Computed values

## gas-phase reaction Fe(PF3)5 → Fe(PF3)4 + PF3
ωB97M-V//PBE0-D3(BJ) results
remark: this method missed its lab check
free energy change ΔG for the reaction at 700 K, 1 bar: -7 kJ/mol

## V_O + 2H defect close to the Al2O3/GaN(0001) interface, amorphous Al2O3 on GaN(0001) (Ga face), interface no. 1, 0.8 Å from the interface into the Al2O3
DFT (r2SCAN) results
remark: one site in one model; this method missed its lab check
Ga–H separation at charge state +2: 1.653 Å
ωe of the Ga-H stretch, charge state +2: 1575 cm-1
anharmonic Ga-H stretch wavenumber, charge state +2: 1541 cm-1
harmonic Ga-D bond-stretching wavenumber, charge state q = +2: 1122 cm-1
Ga-D local vibrational mode (LVM) frequency with anharmonic correction, charge state +2: 1104 cm-1

## cubic ordered Mg0.75Cd0.25Te [P-43m], Na_Mg, atomically ordered alloy
r2SCAN+rVV10 results
shortest Na–Te separation, defect charge 0: 2.93 Å
magnitude of the Na displacement from its lattice site for defect charge 0: 0.12 Å

## Mg_In-H complex near the a-Al2O3/a-In3GaZn2O8 interface, z = 2.4 Å into amorphous In3GaZn2O8, with z = 0 at interface 1
HISS results
remark: one site in one model; a metastable level in HSE06; the glass itself may hold the carrier; involves a charge at which the stack's own anions bond to each other; the same calculation in HSE06 missed its lab check
+2/+1 trap level above the valence band edge of amorphous In3GaZn2O8: 2.37 eV

## cubic scandium oxide, F_O–H_i pair, charge 0, C1 symmetry, local vibrational mode: the 2nd highest of 3
PBEsol at r2SCAN's lattice results
harmonic frequency calculated in the 80-atom host supercell with one k-point: 1215 cm-1

## hexagonal Ru (ruthenium) [P63/mmc], randomly placed Sn atoms on Ru sites, concentration of 12.0 per 100 host sites, no thermal vibrations, isotropic average
r2SCAN + Kubo-Greenwood on PBEsol geometries results
ρ0: 86.6 uOhm cm
ρ_res/c (c = defect concentration): 7.2 μΩ cm per % of sites

## unterminated wurtzite-phase ZnO(10-10), recoil ejection of Zn from the surface, Zn atom held by 3 Zn-O bonds to the surface, 0.34 Å below the outermost atom, recoil direction 50° from the outward normal with random open azimuth, 1.34 nm² cell, 0 K
r2SCAN molecular dynamics results
remark: not checked against measurements
outward E_kin of Zn after escape (estimate for 11.18 eV recoil): 0.44 eV
outward E_kin of Zn after escape (estimate for 12.2 eV recoil): 1.17 eV
outward E_kin of Zn after escape (estimate for 14.52 eV recoil): 2.55 eV

## monoclinic zirconia, Ge_Zr–Ti_Zr pair, lowest-energy structure taken separately for each charge
DFT (r2SCAN) results
remark: not checked against measurements
Ω_rel for q = -2 with EF at the valence-band maximum: 6.4 Å3
defect relaxation volume in charge state -2 at EF = E_CBM: 6.1 Å3
slope of defect formation energy vs. (001) biaxial tensile strain, charge state -2, Fermi level at VBM: -50 meV/%
strain coefficient of the formation energy for uniaxial stress along [100], tension positive, charge state q = -2, EF = VBM: -112 meV/%